DFT results

When Mn on the Si site at the Σ11 (113)[1-10] symmetric tilt grain boundary in fluorite CoSi2 (one solute atom per 0.94 nm²) is calculated with RPBE (remark: not checked against measurements), the minimum segregation energy over all sites, relative to a substitutional site in bulk CoSi2 (negative if bound) is -0.42 eV.
We ran r²SCAN on substitutional B on the Si site at the Si-terminated CoSi2(111)/Ta-terminated WC-type TaN(0001) coincidence interface (substituting for Si 1.2 Å from the interface plane, one solute atom per 0.86 nm², matched at 7:12 surface cells, rotated by 10.9°, TaN strained by -2.2% and -2.2%) (remark: not checked against measurements; an idealized interface, with no sites tried inside the TaN) and found that its energy of the segregated solute minus that of the solute on a substitutional site in bulk CoSi2 is -1.76 eV.
We ran RPBE on As substituting for Si at the coincidence interface of Si-terminated CoSi2(111) with Ru(0001) (one solute atom per 0.86 nm², matched at 7:13 surface cells, rotated by 5.2°, Ru strained by 2% and 2%) (remark: not checked against measurements; an idealized interface, with no sites tried inside the Ru) and found that its minimum segregation energy over all sites, relative to a substitutional site in bulk CoSi2 (negative if bound) is -0.22 eV.